Q: What does MACE-MPA-0 (machine-learned potential) give for Ni2Fe5 (C2/m)?
A: The enthalpy of formation is 0.05 eV per atom.